- PtIrNiSi<sub>3</sub> [Pm]: HISS density of states within about 0.4 eV of the Fermi level 0.130 states/eV per atom
- Ba2FeCu3Ga10 [Cm], at 5 GPa: r²SCAN+rVV10+SOC density of states within about 0.4 eV of the Fermi level 0.343 states/eV per atom
- Ti<sub>3</sub>C<sub>2</sub>Si [P6<sub>3</sub>/mmc], applied [11-20]–[0001] shear of +2.25%: r²SCAN density of states within about 0.4 eV of the Fermi level 0.300 states/eV per atom, energy relative to the unstrained cell 2.933 meV/atom, shear stress 3.526 GPa
- TiW3S7Te [P3m1]: rVV10 density of states within about 0.4 eV of the Fermi level 0.192 states/eV per atom, shear modulus (Hill average) 31.35 GPa, Young's modulus (Hill average) 79.00 GPa, elastic constant C11 190.6 GPa, elastic constant C12 49.73 GPa, elastic constant C13 12.98 GPa
- SnMo<sub>2</sub>Se<sub>8</sub> [P-3m1]: HSE06+D3(BJ) density of states within about 0.4 eV of the Fermi level 0.453 states/eV per atom
- TaV<sub>2</sub>Mo<sub>3</sub> [I4/mmm]: GGA-PBEsol density of states within about 0.4 eV of the Fermi level 0.794 states/eV per atom, shear modulus (Hill average) 76.40 GPa, Young's modulus (Hill average) 207.4 GPa, elastic constant C11 339.2 GPa, elastic constant C12 221.1 GPa, elastic constant C13 163.4 GPa
- NiPtAl<sub>12</sub> [P-1]: SG4 density of states within about 0.4 eV of the Fermi level 0.362 states/eV per atom
- ordered Hf<sub>0.75</sub>Zr<sub>0.25</sub>Fe<sub>2</sub> [R3m]: GGA-PBEsol density of states within about 0.4 eV of the Fermi level 0.913 states/eV per atom, spin polarisation near the Fermi level -13.24 %, largest spin moment on one atom 1.770 μB
- FeBr<sub>2</sub> [C2/m], fixed MnBr<sub>2</sub> cell: PBEsol+SOC density of states within about 0.4 eV of the Fermi level 1.062 states/eV per atom, largest spin moment on one atom 3.458 μB, largest orbital moment on one atom, in size 0.118 μB; vs lab value: unstrained FeBr2 (hexagonal, P-3m1): ordered moment = 4.4 μB (for Fe, neutron diffraction)
- Pd<sub>8</sub>SbP<sub>2</sub> [C2/m], (100)-plane biaxial strain: +0.75%: GGA-PBEsol density of states within about 0.4 eV of the Fermi level 0.390 states/eV per atom, energy relative to the unstrained cell 1.422 meV/atom, mean in-plane stress, positive in tension 1.952 GPa
- NbCuNi [Pma2]: TPSS density of states within about 0.4 eV of the Fermi level 1.315 states/eV per atom
- CaVS<sub>3</sub> [Pnma]: OFR2 density of states within about 0.4 eV of the Fermi level 0.486 states/eV per atom, spin polarisation near the Fermi level 94.86 %, largest spin moment on one atom 1.247 μB
- WS<sub>3</sub> [P-42<sub>1</sub>m]: r²SCAN density of states within about 0.4 eV of the Fermi level 0.501 states/eV per atom
- Ti<sub>6</sub>NbAl<sub>5</sub> [Cmmm], (010)-plane biaxial strain: +1.6%: r²SCAN density of states within about 0.4 eV of the Fermi level 0.802 states/eV per atom, energy relative to the unstrained cell 6.386 meV/atom, mean in-plane stress, positive in tension 3.763 GPa
- Sc<sub>3</sub>As<sub>2</sub>Se [P6<sub>3</sub>/mmc]: WC density of states within about 0.4 eV of the Fermi level 0.328 states/eV per atom
- CrPd<sub>12</sub>Zn<sub>3</sub> [P4/mmm]: r²SCAN density of states within about 0.4 eV of the Fermi level 0.912 states/eV per atom, spin polarisation near the Fermi level 13.55 %, largest spin moment on one atom 3.236 μB
- Mo<sub>5</sub>CrN<sub>6</sub> [C2/m]: HSE density of states within about 0.4 eV of the Fermi level 0.317 states/eV per atom, spin polarisation near the Fermi level 1.28 %, largest spin moment on one atom 2.599 μB
- TaWMo<sub>2</sub>Si<sub>2</sub>Ge<sub>6</sub> [Imm2]: LDA density of states within about 0.4 eV of the Fermi level 0.307 states/eV per atom
- RhSn2 [Pnma], +1.8% shear strain between [001] and [100]: GGA-PBEsol density of states within about 0.4 eV of the Fermi level 0.471 states/eV per atom, energy relative to the unstrained cell 0.910 meV/atom, shear stress 0.809 GPa
- Ni<sub>11</sub>Si<sub>5</sub> [Pm-3m]: LDA density of states within about 0.4 eV of the Fermi level 0.576 states/eV per atom
- Ti2Ta2CoAl7 [Imm2]: MS0 density of states within about 0.4 eV of the Fermi level 0.472 states/eV per atom, spin polarisation near the Fermi level -5.75 %, largest spin moment on one atom 1.571 μB
- Hf<sub>7</sub>AlC<sub>2</sub>N<sub>2</sub> [Pmm2], at a pressure of 12 GPa: GGA-PBEsol density of states within about 0.4 eV of the Fermi level 0.472 states/eV per atom
- VSb<sub>3</sub>Te<sub>8</sub> [R-3m]: vdW-DF density of states within about 0.4 eV of the Fermi level 0.620 states/eV per atom, spin polarisation near the Fermi level 10.43 %, largest spin moment on one atom 1.652 μB
- Ce<sub>2</sub>Zn<sub>17</sub> [R-3m]: LDA (VWN) density of states within about 0.4 eV of the Fermi level 1.061 states/eV per atom, spin polarisation near the Fermi level 44.63 %, largest spin moment on one atom 0.603 μB
- ZrRuSi [Ima2]: GGA-PBEsol density of states within about 0.4 eV of the Fermi level 0.418 states/eV per atom, energy relative to the P-62m structure -4.60 meV/atom
- ZrNbGaC [P-3m1], P3m1 order with 0% unlike pairs: HSE density of states within about 0.4 eV of the Fermi level 0.291 states/eV per atom
- La<sub>4</sub>Y<sub>2</sub>Ge<sub>3</sub>Se<sub>3</sub> [Cm]: HSE density of states within about 0.4 eV of the Fermi level 0.213 states/eV per atom
- NbV<sub>7</sub>B<sub>8</sub> [C2], (001)-plane biaxial strain: +1%: HSE density of states within about 0.4 eV of the Fermi level 0.271 states/eV per atom
- W<sub>2</sub>NiPt [Pmmm]: GGA-PBEsol density of states within about 0.4 eV of the Fermi level 0.773 states/eV per atom
- Sn<sub>5</sub>Ge<sub>10</sub>Pb [P3m1]: AM05 density of states within about 0.4 eV of the Fermi level 0.132 states/eV per atom
- NbNi<sub>2</sub>Al<sub>8</sub> [Immm]: GGA-PBEsol (remark: doubtful: the average over energy may be far from the value at the Fermi level itself, and can even change the other way) density of states within about 0.4 eV of the Fermi level 0.321 states/eV per atom
- CrPS<sub>2</sub> [C2/m]: HSE12s density of states within about 0.4 eV of the Fermi level 0.195 states/eV per atom, largest spin moment on one atom 2.948 μB